First-principles data

## magnesium germanide [P4/nmm, No. 129], Cd_{Mg} defect (12-fold site), substitution level 1/16
HSE06 results
substitution energy E_sub: 0.39 eV

## ordered GaP₀.₆₂₅As₀.₃₇₅ [P3m1, No. 156], Ge_{Ga} defect (site 2 of 8), substitution level 1/24
r2SCAN results
substitution energy E_sub: 1.81 eV